First-principles data

Compound	Space group	Case	Theory	Remark	Result
Ni3Se4 (trinickel tetraselenide)	R-3m	with the lattice vectors of Pt3Se4	r²SCAN+rVV10	-	density of states within about 0.2 eV of the Fermi level 0.522 states/eV per atom
PdAl2	Fm-3m	at 4 GPa	HISS+SOC	-	density of states within about 0.2 eV of the Fermi level 0.310 states/eV per atom; mean Fermi velocity 12.98 10⁵ m/s
ScMn2Al4	I4/mmm	with the lattice vectors of ScMn2Ga4	r2SCAN meta-GGA	-	density of states within about 0.2 eV of the Fermi level 0.459 states/eV per atom; spin polarisation near the Fermi level -27.53 %; shear modulus (Hill average) 72.53 GPa; Young's modulus (Hill average) 170.7 GPa; elastic constant C11 183.3 GPa; elastic constant C12 75.13 GPa
La2YO2	I4/mmm	-	v2-sregTM	-	density of states within about 0.2 eV of the Fermi level 1.221 states/eV per atom
Cu6MgGe	P4/mmm	-	DFT (PBEsol)	-	density of states within about 0.2 eV of the Fermi level 0.327 states/eV per atom; shear modulus (Hill average) 42.18 GPa; Young's modulus (Hill average) 114.2 GPa; elastic constant C11 165.3 GPa; elastic constant C12 103.1 GPa; elastic constant C13 122.7 GPa
ScV2	P6/mmm	biaxially strained by +3% in the (0001) plane	WC	-	density of states within about 0.2 eV of the Fermi level 1.067 states/eV per atom; mean Fermi velocity 2.611 10⁵ m/s
NbV4Pd5	P4/mmm	-	DFT (PBEsol)	-	density of states within about 0.2 eV of the Fermi level 0.959 states/eV per atom
Pd4Ag5	C2/m	+1.5% biaxial strain in the (001) plane, other dimensions held	r2SCAN meta-GGA	-	density of states within about 0.2 eV of the Fermi level 0.315 states/eV per atom; energy relative to the unstrained cell 6.410 meV/atom; mean in-plane stress, positive in tension 4.106 GPa
β-CeZnPO	-	-	BEEF-vdW	-	density of states within about 0.2 eV of the Fermi level 1.213 states/eV per atom; spin polarisation near the Fermi level 99.81 %; largest spin moment on one atom 0.903 μB
Nb8Fe	I4/mmm	-	DFT (PBEsol)	-	density of states within about 0.2 eV of the Fermi level 0.935 states/eV per atom; shear modulus (Hill average) 50.71 GPa; Young's modulus (Hill average) 139.9 GPa; elastic constant C11 296.6 GPa; elastic constant C12 141.8 GPa; elastic constant C13 141.1 GPa
3R-tantalum(IV) selenide	-	at 6 GPa	HISS	-	density of states within about 0.2 eV of the Fermi level 0.585 states/eV per atom; mean Fermi velocity 3.661 10⁵ m/s
Ga3BN2P2	P3m1	at 3 GPa	LDA+SOC	-	density of states within about 0.2 eV of the Fermi level 0.099 states/eV per atom
GeSc2Se2Te2	R-3m	-	r2SCAN meta-GGA	-	density of states within about 0.2 eV of the Fermi level 0.701 states/eV per atom
ordered Sb2S0.5Se2.5	C2/m	-	r²SCAN-L	-	density of states within about 0.2 eV of the Fermi level 0.118 states/eV per atom
Ca5Pb4Al	P4/mmm	at 0.5 GPa	r²SCAN+rVV10	-	density of states within about 0.2 eV of the Fermi level 0.353 states/eV per atom
Ir2AgRu4	Imm2	with the lattice vectors of Ni2AgRu4	DFT (PBEsol)	-	density of states within about 0.2 eV of the Fermi level 0.878 states/eV per atom
W2Si	P-31m	biaxially strained by +2% in the (0001) plane	DFT-LDA	-	density of states within about 0.2 eV of the Fermi level 0.417 states/eV per atom; energy relative to the unstrained cell 5.198 meV/atom; mean in-plane stress, positive in tension 2.297 GPa
CoCuAl2	I4/mmm	+2% uniaxial strain along [110]	WC	-	density of states within about 0.2 eV of the Fermi level 0.483 states/eV per atom
Nb5Co2	I4/mmm	-	HSE06 hybrid DFT	-	density of states within about 0.2 eV of the Fermi level 0.914 states/eV per atom
SrPdPb3	I4mm	with the lattice vectors of SrPdSn3	DFT (PBEsol)	doubtful	density of states within about 0.2 eV of the Fermi level 0.314 states/eV per atom
cubic CaVO3	Pm-3m	on the lattice of SrVO3	r2SCAN meta-GGA	-	density of states within about 0.2 eV of the Fermi level 0.297 states/eV per atom; spin polarisation near the Fermi level 95.08 %; largest spin moment on one atom 0.884 μB
Cu7Fe	Fm-3m	-	PBEsol+SOC	not the ground state	density of states within about 0.2 eV of the Fermi level 0.903 states/eV per atom; largest spin moment on one atom 2.450 μB; largest orbital moment on one atom, in size 0.117 μB
Nb4HgC2As	P-6m2	-	DFT (PBEsol)	-	density of states within about 0.2 eV of the Fermi level 0.326 states/eV per atom
Sc5PdSi4	P4/mmm	-	WC	doubtful: the cell's symmetry or starting geometry may have kept it from a lower structure	density of states within about 0.2 eV of the Fermi level 1.007 states/eV per atom